Simulation summary

the reaction Rh(CH2CHCHCH2)(Cp)* → Rh(CH2CHCHCH2)* + (Cp)* on Rh(111) was studied in optB88-vdW//rev-vdW-DF2 (remark: this method puts whole depositions too far uphill), where its reaction energy (each species adsorbed separately) equals -0.60 eV.
Within rev-vdW-DF2, H2O* → OH* + H* on Ir(111) precovered with 5.8 O/nm² (1.03 nm² cell) (remark: not checked against measurements) is found to have a reaction energy (each species adsorbed separately) of 0.46 eV.
the reaction C2H2* → CHC* + H* on Mo(110) was studied in RPBE//rev-vdW-DF2 (remark: not checked against measurements), where its reaction energy (each species adsorbed separately) equals 0.01 eV.
The reaction FC6H4NH2 → C6H5FN* + H* (by N-H scission, opening one of the surface's Si-O bonds) on methylated amorphous SiO2 (a model of SiOCH), with 2.8 Si-CH3 and 1.4 OH per nm² (1.45 nm² cell) was studied in r2SCAN+rVV10 (remark: not checked against measurements; one patch of a glass that a learned potential made; the slab may have a lower form), where its reaction energy (from the separated reactants to the adsorbed products) equals -0.55 eV.
Within rev-vdW-DF2, Al(CH2CHCH2)(CH3)2* → Al(CH2CHCH2)(CH3)* + CH3* on Al/Ir-terminated IrAl(110) (remark: this method puts whole depositions too far uphill) is found to have a reaction energy (each species adsorbed separately) of -0.17 eV.
the reaction WF6* + B* → WF5* + BF* on W(110) was studied in rev-vdW-DF2 (remark: this method puts whole depositions too far uphill; an adsorbed state has a lower form, perhaps behind a barrier), where its reaction energy (each species adsorbed separately) equals -2.42 eV.
Within rev-vdW-DF2, the reaction AlH(acac)* → Al(acac)* + H* on Ni(111) (acac: acetylacetonate) (remark: this method puts whole depositions too far uphill) is found to have a reaction energy (each species adsorbed separately) of -0.19 eV.
the reaction CH2C(O)CHCC(C)CC* → CHC(O)CHCC(C)CC* + H* on Ru(10-11) was studied in r2SCAN+rVV10//rev-vdW-DF2 (remark: not checked against measurements), where its reaction energy (each species adsorbed separately) equals -0.19 eV.
the reaction TiCp(NH)* → Ti(Cp)* + NH* on N/Ti-terminated TiN(100) was studied in optB88-vdW//rev-vdW-DF2 (remark: this method puts whole depositions too far uphill), where its reaction energy (each species adsorbed separately) equals 2.21 eV.
SiCl3N(CH3)2* ⟶ SiCl2N(CH3)2* + Cl* at the Si-terminated (011) facet of IrSi (lattice constants b < a < c) was studied in RPBE//rev-vdW-DF2 (remark: not checked against measurements), where its reaction energy (each species adsorbed separately) equals -1.79 eV.
dissociation of cyclo[CH(SiH3)CHCHCHCH]* into cyclo[CH(SiH2)CHCHCHCH]* and H* on the Ni-terminated (100) slab of δ-Ni2Si (b < a < c) was studied in r2SCAN+rVV10//rev-vdW-DF2 (remark: not checked against measurements), where its reaction energy (each species adsorbed separately) equals -0.20 eV.
The reaction BuCN → C5H8N* + H* (by C-H scission; BuCN = pentanenitrile) on pristine Cu(111) (0.88 nm² cell) was studied in RPBE//r2SCAN+rVV10 (remark: not checked against measurements), where its reaction energy (from the separated reactants to the adsorbed products) equals 1.37 eV.
the surface reaction MoCl5_ads + Si_ads → MoCl4_ads + SiCl_ads on Si-terminated tetragonal MoSi2(112) was studied in RPBE//rev-vdW-DF2 (remark: this method puts whole depositions too far uphill; the surface itself rearranges), where its reaction energy (each species adsorbed separately) equals -0.09 eV.
Within r2SCAN+rVV10, the reaction Si-C + NH3 → Si-NH2 + H-C of one molecule with one Si-C bond in hydrogenated amorphous silicon carbonitride (SiCN:H) with 21% H (modelled as Si46N32C26H28) (at one 1.92 Å bond picked for a low transition state, with the attacked Si bonded to 1 H, 1 N and 2 C, and the leaving C to 1 H and 3 Si at angles of 97°, 112° and 133° to the bond) (remark: this method missed its lab check on reaction energies; the glass is a bond-switching model; this glass's gap and easiest reactions may be those of defects) is found to have a reaction energy (from the free gas and the empty glass, negative if favourable) of -0.48 eV.
The reaction Ge2H6(g) → GeH3* + GeH3* (dissociative adsorption; GeH3 goes to the Ge atom and GeH3 to the Si atom) at the two atoms of one dimer (bare Si and bare Ge) on H-terminated Si0.75Ge0.25(001)-(2×1) apart from the reaction site, pseudomorphically strained to Si (−1.0%) (2.36 nm² cell) was studied in HSE06-D3(BJ)//r2SCAN+rVV10 (remark: not checked against measurements; one random arrangement of the alloy; other bonds change too; the product isn't quite the equation's), where its reaction energy (from the separated reactants to the product) equals -1.24 eV.
Within r2SCAN+rVV10//rev-vdW-DF2, the reaction Sc(Cp)* → Sc* + (Cp)* on Al/Sc-terminated Al3Sc(111) (remark: this method puts whole depositions too far uphill) is found to have a reaction energy (each species adsorbed separately) of 1.43 eV.